Computed values

gaseous BH2Br; PBE0-D3(BJ); B-H bond length: 1.19 Å; B-Br bond length: 1.89 Å
gaseous BHCl2⁻, doublet, anion of: dichloroborane; ωB97X-D3(BJ); B–H distance: 1.204 Å; boron–chlorine distance (centre to ligand): 1.867 Å; Cl–B–Cl interatomic angle: 112 °; Cl–B–H valence angle: 113 °
reactant complex of the gas-phase addition Ta((CH3)3CN)(N(CH3)2)3 + BH3 → TaH(BH2NC(CH3)3)(N(CH3)2)3, calculated as a singlet; ωB97X-D3(BJ); B-H internuclear distance for the bond broken in going from reactants to products: 1.26 Å; B-H MBO (bond broken on reaction): 0.74; r(Ta–H) for the bond made in the reaction: 2.15 Å; bond order (Mayer) of the Ta–H bond formed on going from reactants to products: 0.19; r(B–N) for the bond made in the reaction: 3.67 Å; bond order (Mayer) of the B–N bond formed on going from reactants to products: 0.00
gaseous BH2(CF3); PBE0-D3(BJ); interatomic distance between the central boron atom and the hydrogen atom of the ligand: 1.187 Å; interatomic distance between the central boron atom and the carbon atom of the ligand: 1.596 Å; IAO charge on the central B: 0.05 e; atoms-in-molecules (AIM) charge of the central B atom: 1.93 e
gaseous BH2(NEtMe)⁺, doublet, cation of: (ethylmethylamino)borane; ωB97X-D3(BJ); boron–hydrogen distance (centre to ligand): 1.190 Å; B–N distance: 1.481 Å; H–B–H interatomic angle: 126 °; H–B–N valence angle: 117 °
gaseous BH2(OSiMe3); PBE0-D3(BJ); interatomic distance between the central boron atom and the hydrogen atom of the ligand: 1.200 Å; interatomic distance between the central boron atom and the oxygen atom of the ligand: 1.339 Å; IAO charge on the central B: 0.17 e; atoms-in-molecules (AIM) charge of the central B atom: 2.06 e
gaseous BH, name: boron monohydride; ωB97X-D3(BJ); B–H distance: 1.237 Å
intermediate in the addition MoOF4(g) + BH3(g) → MoH(BH2O)F4(g), singlet state, old and new bonds both present; ωB97X-D3(BJ); B-H internuclear distance for the bond broken in going from reactants to products: 1.31 Å; B-H MBO (bond broken on reaction): 0.56; r(Mo–H) for the bond made in the reaction: 1.93 Å; bond order (Mayer) of the Mo–H bond formed on going from reactants to products: 0.41; r(B–O) for the bond made in the reaction: 1.54 Å; bond order (Mayer) of the B–O bond formed on going from reactants to products: 0.65